Calculated properties

* monoclinic Hf₆Al₃CN₂ in #12: AM05 DOS within ~0.4 eV of EF 0.313 states/eV per atom
* tetragonal ScZrZn₂ in #123: HSE06 hybrid DFT calculated energy gap 0.0 eV